Simulation summary

| Formula | Symmetry | Case | Functional | Remark | Result | measured |
|---|---|---|---|---|---|---|
| Zr₂CS MAX phase | - | selenium at the sulfur position (Se_S), 1 in 8 | LDA | doubtful: it includes the strain energy of another functional's geometry | substitution energy 0.94 eV | - |
| (110) 3C-SiC surface | No. 216 | 9.3 Å film, hydrogen-capped | LDA | - | ionization energy 5.24 eV | - |
| CdSe2O5 | C2/c | (001) surface, 10.4 Å film | PBEsol+D3 | doubtful: it includes the strain energy of another functional's geometry | surface energy 0.43 J/m2 | - |
| 1T-SnSe₂ | - | 2D form, 4 layers | PBE+D3(BJ) | - | calculated band gap 0.60 eV | bulk SnSe2 (CdI2 type (C6), P-3m1): band gap = 1.0 eV (indirect) |
| Ga2AlP2As | P3m1 | (11-20) surface, 3.9 Å film | r2SCAN | - | surface energy 0.69 J/m2 | - |
| ordered Mg₀.₅Zn₀.₅Al₂O₄ | No. 216 | - | MACE-MPA-0+D3(BJ) (machine-learned potential) | - | formation energy -3.03 eV/atom | - |
| rutile IrO₂ | - | - | PBEsol | - | lattice constant a 4.486 Å; lattice constant c 3.164 Å | a = 4.498, c = 3.154 Å (tetragonal) |
| AlIn₅N₆ | No. 156 | silicon at the nitrogen position (Si_N) (site 1 of 6), 1 in 18 | r2SCAN | doubtful: the moment doesn't fit the electron count, so bands are partly filled on this k-mesh | net spin moment of the cell 1.107 μB; largest spin moment on one atom 0.196 μB | - |
| (110) body-centered cubic Sr surface | - | 6.6 Å film | LDA | - | work function 1.35 eV | Sr (phase not stated): work function = 2.59 eV (polycrystal, less well substantiated, thermionic) |
| TaNb₂TiC₄ | No. 10 | neutral vacancy on the tantalum sublattice (V_Ta), 32-atom cell, from the pure elements | r²SCAN+D3(BJ)-ATM+SOC | doubtful: it includes the strain energy of another functional's geometry | formation energy 5.62 eV | - |
| In₂MgS₄ | No. 227 | - | PBE | - | mean electronic relative permittivity 6.239 | - |
| YScAlN3 | P3m1 | (11-20) surface, 8.0 Å film | PBEsol | - | mean distance to the nearest neighbour 2.060 Å; distance between the film's outermost nuclei 6.870 Å; shortest distance between two atoms 1.869 Å | - |
| ilmenite-type MgSnO3 | R-3 | (0001) surface, 4.6 Å film | LDA | - | ionization energy 5.86 eV | - |
| (110) rock-salt LaSe surface | - | 10.6 Å film | MACE-MPA-0 (machine-learned potential) | - | surface energy 0.84 J/m2 | - |
| (010) SnGeSi₄ surface | No. 44 | 6.0 Å film, hydrogen-capped | HSE06@PBE | - | ionization energy 4.45 eV | - |
| ordered PtSi₀.₅Ge₀.₅ | No. 26 | - | PBE | doubtful: it includes the strain energy of another functional's geometry | energy of mixing from PtSi and PtGe in the Pnma structure 16.51 meV/atom | - |
| ordered Ba₀.₅Sr₀.₅Mg | No. 8 | - | PBE | - | density of states within about 0.2 eV of the Fermi level 0.889 states/eV per atom; mean Fermi velocity 3.713 10⁵ m/s | - |
| ordered GaP₀.₂₅As₀.₇₅ | No. 38 | neutral vacancy on the arsenic sublattice (V_As) (site 1 of 2), under -1.5% of biaxial strain in the (001) plane, 48-atom cell | PBEsol | - | mean outward shift of the defect site's first shell of neighbours -0.331 Å; largest shift of a host atom 0.553 Å | - |
| SbSI | No. 62 | arsenic at the sulfur position (As_S), 1 in 8 | PBEsol+D3 | - | net spin moment of the cell 0.992 μB; largest spin moment on one atom 0.128 μB | - |
| Mo₆TaTi | No. 123 | - | MS2 | - | density of states within about 0.4 eV of the Fermi level 0.628 states/eV per atom | - |
| NiTi₂HfSi₄ | No. 6 | manganese at the titanium position (Mn_Ti) (8-fold site), 25% Mn | PBEsol | - | density of states within about 0.4 eV of the Fermi level 0.575 states/eV per atom; spin polarisation near the Fermi level 2.09 %; net spin moment of the cell 1.574 μB; largest spin moment on one atom 1.881 μB | - |
| (110) BN surface | No. 216 | 9.0 Å film | HSEsol | - | electron affinity 3.92 eV | BN (cubic, F-43m): electron affinity = -0.3 eV |
| (11-20) Si₂CGe surface | No. 156 | 3.4 Å film | LDA | - | calculated band gap 0.61 eV | - |
| AgCdIn | Fmmm | - | SevenNet-l3i5 (machine-learned potential) | - | lowest optical phonon at the zone centre (negative if imaginary) 35.33 cm⁻¹ | - |